Calculated properties

rev-vdW-DF2 predicts that the band of the Si-N stretch of NH2 bonded to Si (mixed with the motion of the slab's own bonds; 2 modes per cell) at the reacting site before the step N-H* + HfCl4 → N-HfCl3* + HCl on 2×1-reconstructed (100) face of silicon with each row consisting of identically oriented NH2–Si–Si–H dimers (1.2 nm² cell) (remark: not checked against measurements) has an infrared intensity per cell for polarization perpendicular to the surface of 18 km/mol. DFT-PBEsol predicts that the band of the bend of OH bonded to Si (mixed with the Si-O stretch of OH bonded to Si; the 2nd highest in wavenumber of 3 such; 4 modes per cell) at the reacting site after the step Hf-O-H* + ZrCl4 → Hf-O-ZrCl3* + HCl (earlier: HfCl4 binds at O-H and loses Cl as HCl, then H2O replaces the grafted group's Cl with OH, releasing HCl (three times)) on hydroxylated α-cristobalite SiO2(101) (single silanols, 4.9 OH/nm²) (1.6 nm² cell) (remark: not checked against measurements; the product may have lower forms) has an infrared intensity per cell for polarization perpendicular to the surface of 160 km/mol.